DFT results

| Formula | Space group | System | Method | Remark | Result |
|---|---|---|---|---|---|
| Ta2NbIr | P42/mmc | Pt substituting for Ir, 1 in 8 | optB88-vdW | - | DOS near EF (about ±0.4 eV) 0.692 states/eV per atom |
| Ag3BiSe4 | C2/m, monoclinic | antimony substituting for selenium (Sb_Se) (next to 4 Ag and 2 Bi), 1 in 16 | hybrid DFT (HSE06) | - | DOS near EF (about ±0.4 eV) 0.301 states/eV per atom |
| TaWSi4 | C2/m | neutral Ta vacancy, 36-atom cell | DFT (r2SCAN) | - | DOS near EF (about ±0.4 eV) 0.279 states/eV per atom |
| MoPt2Si3 | Pmc21 | neutral Mo interstitial, 24-atom cell | DFT (r2SCAN) | - | DOS near EF (about ±0.4 eV) 0.280 states/eV per atom |
| HfTe4 | P4/mcc, tetragonal | - | DFT (r2SCAN) | - | DOS near EF (about ±0.4 eV) 0.199 states/eV per atom; Voigt–Reuss–Hill shear modulus 23.66 GPa; isotropic Young's modulus in the Voigt–Reuss–Hill (VRH) scheme 55.93 GPa; C11 75.30 GPa; C12 16.35 GPa; C13 0.90 GPa |
| V14WMo | Cmmm, orthorhombic | neutral antisite tungsten on the vanadium sublattice (W_V) (site 2 of 6), 32-atom cell | hybrid DFT (HSE06) | - | DOS near EF (about ±0.4 eV) 1.077 states/eV per atom |
| Pd5ZnBi | P4/mmm | Sb substituting for Bi, 1 in 4 | vdW-DF-C09 | - | DOS near EF (about ±0.4 eV) 0.540 states/eV per atom |
| Ca5In2 | C2/c, monoclinic | neutral interstitial indium (In_i), 28-atom cell | hybrid DFT (HSE06) | - | DOS near EF (about ±0.4 eV) 0.334 states/eV per atom |
| In7N3P3As | Cm, monoclinic | zinc substituting for indium (Zn_In) (site 3 of 7), 1 in 14 | DFT (PBEsol) | doubtful: it relaxed to a cell whose proportions differ from the given one's by over 8% | DOS near EF (about ±0.4 eV) 0.120 states/eV per atom |
| BaIr2B2 | I4/mmm | C substituting for B, 1 in 10 | DFT (r2SCAN) | - | DOS near EF (about ±0.4 eV) 0.276 states/eV per atom |
| Ca2Mg9La | C2/m, monoclinic | - | DFT (PBEsol) | - | DOS near EF (about ±0.4 eV) 0.688 states/eV per atom |
| PdCuP2O7 | C2, monoclinic | - | DFT (PBEsol) | not the ground state; doubtful: the average over energy may be far from the value at the Fermi level itself, and can even change the other way | DOS near EF (about ±0.4 eV) 0.595 states/eV per atom; spin polarisation of the electronic states near the Fermi level -5.16 % |
| Hf2S (dihafnium sulfide) | P63/mmc, hexagonal | vanadium substituting for hafnium, 1 in 16 | DFT (r2SCAN) | - | DOS near EF (about ±0.4 eV) 0.407 states/eV per atom; spin polarisation of the electronic states near the Fermi level 15.33 %; total magnetization of the cell 2.155 μ_B; highest spin moment of any atom 2.077 μ_B |
| Ta5Ti3C8 | C222 | neutral Ti-on-Ta antisite (site 2 of 4), 32-atom cell | OFR2 | - | DOS near EF (about ±0.4 eV) 0.298 states/eV per atom |
| Ta2MoVS8 | Pmm2, orthorhombic | neutral sulfur vacancy (Vac_S) (next to 1 Mo and 2 Ta), 24-atom cell | rVV10 | - | DOS near EF (about ±0.4 eV) 0.468 states/eV per atom; spin polarisation of the electronic states near the Fermi level -14.27 %; total magnetization of the cell 4.176 μ_B; highest spin moment of any atom 1.079 μ_B |
| filled skutterudite SrPt4Ge12 | - | - | r2SCAN+SOC | - | DOS near EF (about ±0.4 eV) 0.469 states/eV per atom |
| Sc2CrIr5B2 | P4/mbm, tetragonal | molybdenum substituting for chromium (Mo_Cr), 1 in 4 | DFT (r2SCAN) | - | DOS near EF (about ±0.4 eV) 0.370 states/eV per atom; spin polarisation of the electronic states near the Fermi level 44.17 %; total magnetization of the cell 9.836 μ_B; highest spin moment of any atom 3.074 μ_B |
| Z-phase NbCrN | - | neutral nitrogen vacancy (V_N), 24-atom cell | DFT (PBEsol) | - | DOS near EF (about ±0.4 eV) 0.478 states/eV per atom |
| hcp Ru | P63/mmc | Ag substituting for Ru, 6.25% Ag | LDA (VWN) | - | DOS near EF (about ±0.4 eV) 0.933 states/eV per atom |
| Cd4SnSe5 | C2/m | Al substituting for Cd (site 1 of 2), 1 in 12 | r2SCAN+rVV10 | - | DOS near EF (about ±0.4 eV) 0.080 states/eV per atom |
| Ti3Pd2PtGe2Si | Amm2, orthorhombic | - | MS2 | doubtful: the average over energy may be far from the value at the Fermi level itself, and can even change the other way | DOS near EF (about ±0.4 eV) 0.603 states/eV per atom |
| V6RuPd | Pm-3, cubic | - | r2SCAN+SOC | - | DOS near EF (about ±0.4 eV) 0.887 states/eV per atom |
| La2Cu4AlSn3 | P-4m2, tetragonal | neutral antisite aluminum on the lanthanum sublattice (Al_La), 30-atom cell | DFT (PBEsol) | - | DOS near EF (about ±0.4 eV) 0.398 states/eV per atom |
| YB4 (yttrium tetraboride) | P4/mbm, tetragonal | oxygen substituting for boron (O_B) (site 1 of 3), 1 in 32 | DFT (PBEsol) | - | DOS near EF (about ±0.4 eV) 0.159 states/eV per atom |